Computed values

one adsorbed Au atom on an Ru(10-10) substrate by PBEsol -> shortest adatom–Ru bond length at the global-minimum site 2.69 angstrom, adsorption height at the most stable site, measured from the clean surface's topmost atom 1.64 angstrom, Bader charge q in the most favorable site -0.29 e, adatom spin moment magnitude (Hirshfeld) at the preferred adsorption site 0.00 μB